First-principles data

| Formula | Symmetry | Theory | Remark | Formation energy [eV/atom] |
|---|---|---|---|---|
| Br6InK2Tl3 | C2 | rev-vdW-DF2 | doubtful: it includes the strain energy of another functional's geometry | -1.3 |
| BaClN2Sr | P-1 | HSE06 | - | -1.2 |